First-principles data

optB88-vdW//rev-vdW-DF2 run on CH2CHC* → CH2* + CHC* on Si-terminated PtSi(011) (lattice parameters b < a < c) (remark: not checked against measurements) finished: reaction energy with each species adsorbed separately = 0.65 eV